* LiCaP (space group P63mc): DFT-r2SCAN heat of formation -1.18 eV per atom